YAlIn2N4 (No. 25) by mBJ (remark: doubtful) → m_h* (harmonic average over directions) 0.592 mₑ
WO3 (tungstia) (No. 113) by DFT (LDA) (remark: doubtful) → m_h* (harmonic average over directions) 1.589 mₑ
TlSbZr2O6 (Amm2) by DFT (PBEsol) (remark: doubtful) → m_h* (harmonic average over directions) 0.792 mₑ
cubic barium metatitanate by DFT (r2SCAN) (remark: doubtful) → m_h* (harmonic average over directions) 1.116 mₑ
WMoSe4 (No. 187), (0001) plane strained biaxially by +1.6%, remaining dimensions unchanged by GFN1-xTB (tight binding) → m_h* (harmonic average over directions) 0.633 mₑ, strain energy per atom 5.486 meV atom⁻¹, average of the two in-plane principal stresses (tension taken as positive) 2.729 GPa
WMoO6 (No. 38), +1.5% axial strain in the [010] direction by DFT (LDA) (remark: doubtful) → m_h* (harmonic average over directions) 1.614 mₑ
LiNbCl6 (lithium hexachloroniobate) (No. 148), -1.6% axial strain in the [0001] direction by DFT (LDA) → m_h* (harmonic average over directions) 0.908 mₑ
GeC5 (No. 156), under biaxial strain of +2.4% in the (0001) plane by DFT (LDA) → m_h* (harmonic average over directions) 0.447 mₑ, strain energy per atom 19.47 meV atom⁻¹, average of the two in-plane principal stresses (tension taken as positive) 16.75 GPa